Within PBE+D3(BJ), a nanosheet of SnZnSe₂ (R3m, #160) (2 layers) (remark: doubtful) is found to have an electron affinity of 5.6 eV. A sheet of GeS2 (P42/nmc) (4 layers) was studied in LDA, where its electron affinity equals 4.3 eV. The (1 1 0) face of lithium nitride hydride (I4₁/a, #88) (3.4 Å film) was studied in PBE+D2, where its electron affinity equals 1.5 eV. Within r2SCAN+D3(BJ), the (101̄0) face of wurtzite aluminum nitride (P6₃mc, #186) (13.6 Å film) is found to have an electron affinity of 2.6 eV. Experiment gives AlN (P63mc) an electron affinity of 1.9 eV. The (112̄0) face of ordered InAs₀.₅Sb₀.₅ (P3m1, #156) (8.9 Å film) was studied in HSE06, where its electron affinity equals 3.7 eV. Within PBE, the (112̄0) face of ErTlSeTe (R3m, #160) (4.3 Å film) is found to have an electron affinity of 5.2 eV. Within PBEsol, the (112̄0) face of ordered Hg₀.₅Zn₀.₅S (R3m, #160) (5.9 Å film) is found to have an electron affinity of 4.3 eV. The (0 1 0) face of hafnium orthosilicate (Cmmm, #65) (16.3 Å film) was studied in PBE, where its electron affinity equals 5.5 eV. Within r²SCAN, the (0 1 0) face of MgHf₂O₅ (Cmcm, #63) (10.4 Å film) is found to have an electron affinity of 3.4 eV. A film with its surfaces parallel to the (110) planes of indium(III) phosphide (about 8 Å thick) was studied in r²SCAN, where its electron affinity equals 3.8 eV. Within HSE06, the (112̄0) face of ordered PbSe₀.₅Te₀.₅ (R3̄m, #166) (8.9 Å film) is found to have an electron affinity of 3.6 eV. Within HSE06, the (1 1 0) face of galena (lead(II) sulfide) (Fm3̄m, #225) (10.6 Å film) is found to have an electron affinity of 4.2 eV. Experimentally, PbS (Fm-3m) has an electron affinity of 4.6 eV (300 K).